DFT results

Q: What does MS2 give for MnNiSe2O8 (#164) (remark: not the ground state; doubtful: it includes the strain energy of another functional's geometry)?
A: The energy of formation is -0.90 eV per atom.

Task: estimate the revTPSS result for V6PdPt (#200).
Answer: energy of formation -0.28 eV per atom

Task: estimate the r2SCAN result for Hf5Rh (#12).
Answer: energy of formation -0.28 eV per atom

Q: What does rev-vdW-DF2 give for PdGeTe3 (#12)?
A: The energy of formation is -0.10 eV per atom.

Q: What does r2SCAN give for Sr4Li3Sn (#25) (remark: doubtful: the cell isn't fully relaxed)?
A: The energy of formation is -0.22 eV per atom.

Task: estimate the AM05 result for CaLaInSn (#38) (remark: doubtful: it includes the strain energy of another functional's geometry).
Answer: energy of formation -0.62 eV per atom

Q: What does WC give for CdHfF6 (P-3) (remark: doubtful: it includes the strain energy of another functional's geometry)?
A: The energy of formation is -3.04 eV per atom.

Q: What does SOGGA give for CrIrCoSn (F-43m)?
A: The energy of formation is -0.02 eV per atom.

Q: What does SevenNet-l3i5 (machine-learned potential) give for NaGaAsH (P63mc)?
A: The energy of formation is -0.33 eV per atom.

Task: estimate the PET-MAD-S 1.6 (machine-learned potential) result for Cs2GeCl5Br (#107).
Answer: energy of formation -1.63 eV per atom

Task: estimate the SCAN result for NaCaCoH6 (F-43m).
Answer: energy of formation -0.51 eV per atom

Task: estimate the PBEsol result for Ba2Ag2HfSe4S (#8).
Answer: energy of formation -1.28 eV per atom